Simulation summary

Cs₄AsP₅ (space group No. 8) by GW (G₀W₀@r²SCAN) -> calculated band gap 2.0 eV
Mg₂Si (space group No. 225) by r²SCAN+rVV10 -> calculated band gap 0.4 eV [observed: band gap = 0.78 eV (0 K)]
CaGeO3 perovskite (space group Pnma), (001) surface, 10.5 Å film by HSE06 -> calculated band gap 3.2 eV
LaZrNbN₃(100) slab (space group No. 11), 11.2 Å film by WC -> calculated band gap 0.0 eV